DFT results

formula; symmetry; method; remark; calculated Eg sampled on the k-grid (possibly larger than the full-zone gap, set to 0 when less than 0.1 eV) [eV]
NbCoAs; Pnma; GGA-PBE; -; 0.00
KMnSi2O6; C2/c; PBE+U; -; 0.42
Ag4Mn2O5; Fddd; r2SCAN meta-GGA; -; 0.00
MnNiP2O8; P21/m; PBE+U; -; 0.35
La3GdO4Cl4; Pmm2; PBE+U; -; 4.16
SrCa2V2O8; R-3m; PBE+U; -; 3.52
K3Co2Nb3O12; P-62m; r2SCAN meta-GGA; -; 1.55
BaSrCoF6; Aea2; PBE+U; -; 3.32
MgFe3Hg3O8; C2/m; r2SCAN meta-GGA; -; 0.00
Ca5Fe2V3O14; P1; r2SCAN meta-GGA; -; 0.32
RbNdCoSe3; Cmcm; GGA-PBE; 4f levels left out; 0.20
NaNi3B; P6/mmm; GGA-PBE; -; 0.00
Ni7Zn6Ge2; Fd-3m; GGA-PBE; -; 0.00
Hf9Ru4Fe; P63/mmc; GGA-PBE; -; 0.00
SmNi6Sn6; P6/mmm; GGA-PBE; 4f levels left out; 0.00
ilmenite TiFeO3; R-3; r2SCAN meta-GGA; -; 0.26